Computed values

[DFT (r2SCAN)] amorphous silicon barium aluminum boron oxynitride (Si0.84Ba0.06Al0.05B0.05O0.27N1.08) (remark: a learned potential made the glass): ε(0) = 8.38
[DFT (r2SCAN)] amorphous Ti84Si10Ba6 oxide (remark: a learned potential made the glass): ε(0) = 24.7